Simulation summary

Crystal	Symmetry	Method	Remark	Hole mass (harmonic mean over directions) [m_e]
Ag<sub>2</sub>ReF<sub>6</sub>	P-3m1, trigonal	PBEsol	doubtful	5.217